{"formula": "NaCuZrTe3", "sg": "Pnma", "xc": "hybrid DFT (HSE06)", "theoretical Eg (direct) [eV]": 0.720}
{"formula": "W2SeTe3", "sg": "P2/m", "case": "sheet, 1 layer", "xc": "DFT (r2SCAN)", "direction-averaged hole mass mh (harmonic mean) [m0]": 0.426}
{"formula": "Y3Ag2Si4", "sg": "C2/m", "case": "neutral Si interstitial, 27-atom cell, from the pure elements", "xc": "DFT (PBEsol)", "formation energy [eV]": 1.3}
{"formula": "CsTlBr2", "sg": "R-3m", "case": "neutral Cs vacancy, 28-atom cell", "xc": "TM", "total magnetic moment per cell [Bohr magnetons]": 0.998, "largest on-site spin moment [Bohr magnetons]": 0.059}
{"formula": "Ir4RhAl5", "sg": "P4/mmm", "case": "(1 1 0) slab, 6.3 Å film", "xc": "DFT (LDA)", "remark": "doubtful: it includes the strain energy of another functional's geometry", "γ_surf [J m-2]": 2.5}
{"formula": "AgC2O2", "sg": "P2_1/c", "xc": "mBEEF", "theoretical largest gap near EF [eV]": 2.129, "theoretical energy separation between the highest filled and lowest empty states [eV]": 2.129}
{"formula": "TaW3", "sg": "Immm", "case": "(0 1 0) slab, 9.0 Å film", "xc": "HISS", "remark": "doubtful: it includes the strain energy of another functional's geometry", "γ_surf [J m-2]": 3.8}
{"formula": "Cd3ZnS2Te2", "sg": "Pm", "case": "P substituting for S (next to 4 Cd), 1 in 8", "xc": "DFT (r2SCAN)", "cell length a [angstrom]": 6.138, "b lattice parameter [angstrom]": 4.293, "c [angstrom]": 8.601, "average nearest-neighbor distance at the 4-coordinate dopant site [angstrom]": 2.494, "volume change per atom [%]": -0.045}
{"formula": "Mn2CoSn", "sg": "F-43m", "case": "(1 1 0) slab, 8.4 Å film", "xc": "hybrid DFT (HSE06)", "N(E) within ~0.2 eV of EF [states/eV per atom]": 0.299, "spin polarisation in the vicinity of the Fermi level [%]": -14.25, "largest on-site spin moment [Bohr magnetons]": 4.178}
{"formula": "BaBi2O6", "sg": "P-31m", "case": "(11-20) slab, 11.2 Å film", "xc": "N12-SX", "theoretical Eg (direct) [eV]": 2.821, "measured": "bulk BaBi2O6 (P-31m): optical gap 1.93 eV (diffuse reflectance)"}
{"formula": "Al2GeSe", "sg": "I-42d", "case": "S substituting for Se, 1 in 10", "xc": "hybrid DFT (HSE06)", "theoretical largest gap near EF [eV]": 1.810, "theoretical energy separation between the highest filled and lowest empty states [eV]": 1.810}
{"formula": "Nb3MoCo4Si4", "sg": "Pm", "xc": "PET-OMat-S (machine-learned potential)", "bulk modulus K [GPa]": 216}
{"formula": "Rh3Se8", "sg": "R-3", "case": "Ga substituting for Rh, 1 in 9", "xc": "DFT (r2SCAN)", "N(E) within ~0.4 eV of EF [states/eV per atom]": 0.350}
{"formula": "Ti2CO", "sg": "I4_1/amd", "case": "substitutional Si on the C site (SiC), 1 in 8", "xc": "DFT (r2SCAN)", "ΔE_sub [eV]": 4.5}
{"formula": "NaLuPd6O8", "sg": "Pm-3", "case": "neutral interstitial O (O_i), 32-atom cell, from the pure elements", "xc": "optB86b-vdW", "remark": "doubtful: it includes the strain energy of another functional's geometry", "formation energy [eV]": 2.3}
{"formula": "Sc2RuBi", "sg": "P4/mmm", "xc": "DFT (PBEsol)", "bulk modulus K [GPa]": 85}